Formula & System & Theory & Remark & Migration barrier at a hydrostatic volume change of +1.5% [eV] & Migration barrier at -2% biaxial strain in the (001) plane [eV] & Migration barrier at +1% strain under uniaxial stress along [100] [eV] \\
\hline
ferroelectric orthorhombic HfO$_2$ & Si–vacancy pair moving on the Hf sublattice, path: the lowest for long-range travel along one line, charge -4 & r2SCAN meta-GGA & a rival form or path lies close; not checked against measurements & 3.670 & 2.918 & 3.535 \\